crystal & space group & system & functional & remark & result & measured \\
\hline
TiN & P63/mmc & fixed HfN cell & PBEsol & doubtful & mean Fermi velocity ⟨vF⟩ 2.913 10⁵ m/s & - \\
AgSbSe2 & P4/mmm & - & PBE & doubtful & mean Fermi velocity ⟨vF⟩ 3.933 10⁵ m/s & - \\
B2 AlIr & - & 2 GPa & LDA & - & mean Fermi velocity ⟨vF⟩ 4.748 10⁵ m/s & - \\
CoAl & R-3m & +1% biaxial strain in the (0001) plane, other dimensions held & PBE & - & mean Fermi velocity ⟨vF⟩ 2.625 10⁵ m/s; spin polarization P close to the Fermi level -44.50 %; largest local spin magnetic moment μ_spin 1.438 μB; elastic strain energy 2.259 meV per atom; direction-averaged in-plane stress σip (positive for tension) 2.884 GPa & - \\
CdCoO2 & R-3m & +3.6% biaxial strain in the (0001) plane, other dimensions held & PBEsol & - & mean Fermi velocity ⟨vF⟩ 0.784 10⁵ m/s; spin polarization P close to the Fermi level -98.33 %; largest local spin magnetic moment μ_spin 2.537 μB & - \\
AlGaNSb & R3m & - & AM05 & doubtful & mean Fermi velocity ⟨vF⟩ 4.974 10⁵ m/s & - \\
Cu2Pt & P-3m1 & - & vdW-DF-cx & doubtful & mean Fermi velocity ⟨vF⟩ 8.578 10⁵ m/s & - \\
CoRuAl & F-43m & - & PBEsol & - & mean Fermi velocity ⟨vF⟩ 2.416 10⁵ m/s; largest local spin magnetic moment μ_spin 1.525 μB; orientationally averaged unscreened plasma frequency 2.676 eV; orientation-averaged ρλ product 23.36 10⁻¹⁶ Ω m² & - \\
PdCoFe & I4mm & - & PBEsol & - & mean Fermi velocity ⟨vF⟩ 3.130 10⁵ m/s; spin polarization P close to the Fermi level -62.87 %; largest local spin magnetic moment μ_spin 2.753 μB; orientationally averaged unscreened plasma frequency 5.642 eV; Drude plasma frequency for light polarized in the basal plane 6.005 eV; unscreened plasma frequency along c 4.835 eV & - \\
Sc2TeSe & R-3m & - & PBEsol & doubtful & mean Fermi velocity ⟨vF⟩ 3.472 10⁵ m/s & - \\
CuI2 & P4/mmm & - & LDA & - & mean Fermi velocity ⟨vF⟩ 5.566 10⁵ m/s & - \\
L12 Pd3Ti & - & fixed TiZn3 cell & PBE & - & mean Fermi velocity ⟨vF⟩ 2.412 10⁵ m/s & - \\
InAuSe2 & P3m1 & - & r2SCAN & doubtful & mean Fermi velocity ⟨vF⟩ 3.961 10⁵ m/s & - \\
HfMoN2 & P-6m2 & - & r2SCAN & doubtful & mean Fermi velocity ⟨vF⟩ 2.714 10⁵ m/s & - \\
ZnAl & Pmma & - & PBEsol & doubtful & mean Fermi velocity ⟨vF⟩ 12.62 10⁵ m/s & - \\
δ′-NbN & - & - & rev-vdW-DF2 & doubtful & mean Fermi velocity ⟨vF⟩ 4.037 10⁵ m/s & - \\
simple cubic Sb & - & - & AM05 & - & mean Fermi velocity ⟨vF⟩ 16.21 10⁵ m/s; isotropic shear modulus μ (Hill approximation) 23.63 GPa; polycrystalline Young's modulus (Hill) 63.07 GPa; c11 156.4 GPa; c12 16.97 GPa; c44 9.08 GPa & Sb (A7, R-3m): Young's modulus 78.5 GPa; Sb (trigonal, R-3m): shear modulus 20 GPa \\
CuNi & Cmmm & - & PBEsol & - & mean Fermi velocity ⟨vF⟩ 3.447 10⁵ m/s; total energy with respect to the P4/mmm structure 17.03 meV per atom & - \\
GdBa & Pm-3m & (001) plane strained biaxially by +1% & r2SCAN & - & mean Fermi velocity ⟨vF⟩ 3.965 10⁵ m/s; largest local spin magnetic moment μ_spin 7.046 μB & - \\
Al3Ag & R-3m & - & PBEsol & - & mean Fermi velocity ⟨vF⟩ 10.12 10⁵ m/s & - \\
AgTi & P4/nmm & fixed TiCd cell & WC & doubtful & mean Fermi velocity ⟨vF⟩ 2.248 10⁵ m/s & - \\
InCu2 & P-3m1 & - & LDA & doubtful & mean Fermi velocity ⟨vF⟩ 9.997 10⁵ m/s & - \\
Pb2SnCa & P4/mmm & - & LAK & doubtful & mean Fermi velocity ⟨vF⟩ 6.095 10⁵ m/s & - \\
simple cubic Bi & - & - & rSCAN & doubtful & mean Fermi velocity ⟨vF⟩ 17.46 10⁵ m/s & - \\